Computed values

[PBE0-D3(BJ)/SMD//B3LYP-D4] hydrolysis of SiF3–OSiH3 (a cluster mimicking SiO2) at the Si–O bond promoted by NH3(aq), 3 further explicit waters, etchant at 1 mol/L, associative path (remark: this method missed its lab check; the change with temperature is unreliable): log10 of the pseudo-first-order Eyring rate constant per bond in s⁻¹ at 80 °C and 1 mol/L etchant = 4.0